DFT results

Calculations on the reaction Ir(EtCp)(cod)* → Ir(cyclo[C(CHCH3)CHCHCHCH])(cod)* + H* on Ir(111) precovered with 1.2 (EtCp) per nm² (1.61 nm² cell, cod: 1,5-cyclooctadiene) with rev-vdW-DF2 (remark: the barrier may be too high, as the path starts above the reactants' lowest state) yield a C-H bond length in the transition state (breaking bond) of 1.54 Å, a ν‡ (magnitude of the imaginary frequency, fixed slab) of 841 cm^-1, a q_Bader(ads) at the TS of 0.11 e and a zero-point energy correction to the forward activation energy of -0.19 eV.

With rev-vdW-DF2, we obtain for *CHCHC → *CCHC + *H over Ru(0001) a C-H bond length in the transition state (breaking bond) of 1.67 Å, a ν‡ (magnitude of the imaginary frequency, fixed slab) of 837 cm^-1, a q_Bader(ads) at the TS of -0.95 e and a zero-point energy correction to the forward activation energy of -0.15 eV.

Calculations on HCOOH(a) → COOH(a) + H(a) on the Mo(110) surface with a preadsorbed oxygen density of 10.7 atoms/nm² (supercell area of 1.12 nm²) with rev-vdW-DF2 (remark: the layer has a lower arrangement that the search missed; the barrier may be far too high, as the path may not begin at the reactant's lowest pose; counts from the reactant's rearranged layer; the top may be too high, as its layer is in a higher form than the reactant's) yield a C-H bond length in the transition state (breaking bond) of 1.41 Å, a ν‡ (magnitude of the imaginary frequency, fixed slab) of 358 cm^-1, a q_Bader(ads) at the TS of -0.69 e and a zero-point energy correction to the forward activation energy of -0.13 eV.

Calculations on *Rh(CH2CHCH2)2 → *Rh(CH2CHCH2)(CH2CHCH) + *H over Rh(111) with rev-vdW-DF2 yield a C-H bond length in the transition state (breaking bond) of 1.39 Å, a ν‡ (magnitude of the imaginary frequency, fixed slab) of 587 cm^-1, a q_Bader(ads) at the TS of -0.08 e and a zero-point energy correction to the forward activation energy of -0.12 eV.